First-principles data

- ordered Mg0.5Zn0.5Zr (#123): PET-MAD-S 1.6 (machine-learned potential) cell volume per atom 20.1 Å^3/atom